Calculated properties

formula	symmetry	system	method	remark	ionization energy [eV]	experiment
GeTe2 (germanium ditelluride)	No. 15	(001) face, 17.2 Å thin film	HSE06 hybrid DFT	doubtful: this k-mesh is coarse for a metal	5.7	-
Cs2KRhCl6 (110)	No. 225	11.2 Å thin film	DFT-LDA	-	5.5	-
GaAlAsSb (11-20)	No. 160	6.3 Å thin film	HSE03	-	5.3	-
SrGeN2 (001)	No. 14	13.1 Å thin film	HSE06 hybrid DFT	-	3.8	-
LaCu2InO4 (11-20)	No. 164	9.0 Å thin film	r2SCAN+rVV10	-	4.0	-
CsTeSe3 (001)	No. 14	6.5 Å thin film	HSE06 hybrid DFT	-	4.1	-
Cs2CuAuI6	I4/mmm	(100) surface, 16.1 Å film	DFT (PBEsol)	-	5.7	-
Li2SrGeS4 (100)	No. 121	6.5 Å thin film	r2SCAN meta-GGA	-	6.9	-
ordered WSe0.5Te1.5	No. 8	2D slab, 4L	r2SCAN+rVV10	doubtful	4.1	-
BaMnAs2O8 (110)	No. 12	8.9 Å thin film	r2SCAN+rVV10	not the ground state	6.6	-
Cd3Zn2Se2Te3 (100)	No. 44	4.3 Å thin film	HSE12s	-	5.8	-
GaP (gallium phosphide)	No. 136	(001) face, 5.8 Å thin film	SCAN+rVV10	-	5.5	GaP (F-43m): ionisation energy 5.86 eV